Crystal, System, Functional, Spin-up minus spin-down electron count in the atom's Voronoi cell [electrons]
baddeleyite-type HfO2, "Ba_{Hf}-Ti_{Hf} pair, charge -3, spin 1/2, about C1 symmetry, nucleus: Ti with 6 O at 1.83 to 2.24 Å, part of the defect and with the most spin", PBEsol on HSE06 geometries, 0.821